First-principles data

B20 PtAl (space group P213), Mg substituting for Al, 6.25% Mg / HSE06 hybrid DFT / density of states within about 0.4 eV of the Fermi level: 0.239 states/eV per atom
ordered Rb₀.₈K₀.₂I (space group Immm), neutral vacancy on the I sublattice (site 1 of 3), 30 atoms/cell / r2SCAN meta-GGA / mean outward shift of the defect site's first shell of neighbours: -0.030 Å / largest shift of a host atom: 0.089 Å
Zr2TaS6 (space group C2/m), sheet, 2 layers / TM / calculated band gap: 0.00 eV
Mg₅In (1 0 0) (space group Amm2), 8.1 Å slab / r2SCAN meta-GGA / mean distance to the nearest neighbour: 3.073 Å / distance between the film's outermost nuclei: 6.364 Å / shortest distance between two atoms: 3.019 Å
AuCuIn (space group I4mm) / MS-PBEl (remark: doubtful: it includes the strain energy of another functional's geometry) / energy of formation: -0.09 eV per atom
BaFeP (1 0 0) (space group P4/nmm), 13.3 Å slab / DFT (PBEsol) / work function: 2.75 eV
PtPd6Au2 (space group C2/m), neutral Au vacancy, 36-atom cell / vdW-DF-cx / density of states within about 0.4 eV of the Fermi level: 1.514 states/eV per atom
SrCaAg4Al4 (space group Imma) / PET-MAD-S 1.6 (machine-learned potential) / volume: 21.4 Å³ per atom
BaSrFe₂Rh₂P₄ (space group C222) / MACE-MPA-0 (machine-learned potential) / transverse speed of sound in a polycrystal: 2.555 km/s / elastic Debye temperature: 321.3 K
Pb4CdTe5, (100) film, about 8 Å thick ({322} on the underlying cubic axes), with S for the outermost Te / r2SCAN meta-GGA / ionization potential: 4.71 eV
Ta4SnC2As (space group P-6m2), (11-20) surface, 8.1 Å film / r2SCAN meta-GGA / work function: 4.22 eV
Sc₃IrGa₅ (space group P31m), neutral vacancy on the Ga sublattice (9-fold site), 27-atom supercell, elemental reference states / r2SCAN+SOC (remark: doubtful: it includes the strain energy of another functional's geometry) / defect formation energy: 2.10 eV
ordered Sr₀.₅Ca₁.₅Ge (1 1 0) (space group Pmc2₁), 8.5 Å slab / DFT (PBEsol) / electron affinity: 2.39 eV
HfZrAs₂S₂ (1 0 0) (space group Imm2), 5.3 Å slab / HSE06 hybrid DFT (remark: doubtful: it includes the strain energy of another functional's geometry) / surface energy: 1.23 J/m²
LiTlZnSe₂ (space group P3m1), Sb-for-Se substitution (next to 1 Li and 3 Zn), 1/12 substitution / rVV10 / calculated widest gap near the Fermi level: 0.308 eV / calculated gap between filled and empty levels: 0.000 eV
CrOF₃ (space group P4₁) / r2SCAN+rVV10 / largest spin moment on one atom: 0.933 μB